Simulation summary

transition-state theory on HSE06-D3(BJ)//r2SCAN+rVV10 with a ωB97M-V cluster correction gives the etch step (*O)SiCl3 + HF(g) → *OH + SiCl3F(g) (HF breaking the last Si-O back bond; once the site has reacted with 2 HCl) on hydroxylated (101) face of α-cristobalite (SiO₂) bearing 4.9 Q³ silanols per nm² (supercell cross-section 1.63 nm²) (remark: r2SCAN+rVV10 missed its lab check on barriers) a log base 10 of the number of barrier crossings per second per open site from the gas at 25 °C and 1 Torr of -15.9, a log base 10 of the number of barrier crossings per second per open site from the gas at 250 °C and 1 Torr of -8.2, a log base 10 of the number of barrier crossings per second per open site from the gas at 600 °C and 1 Torr of -4.0, a base-10 logarithm of the first-order rate constant in s⁻¹ for reaction of the adsorbed reactant at 25 °C of -14.9, a base-10 logarithm of the first-order rate constant in s⁻¹ for reaction of the adsorbed reactant at 250 °C of -3.0 and a base-10 logarithm of the first-order rate constant in s⁻¹ for reaction of the adsorbed reactant at 600 °C of 3.4.